sulfur diffusion along the (10-11)[1-210] symmetric tilt grain boundary in hexagonal close-packed ruthenium / RPBE (remark: the same calculation in r2SCAN missed its lab check) / activation energy including any defect formation (along [1-210]): 2.00 eV / activation energy including any defect formation (along [10-1-2]): 3.43 eV / activation energy in the easiest direction minus the bulk's: -0.77 eV / activation energy in the easiest direction minus the bulk's, plus the segregation energy: -1.72 eV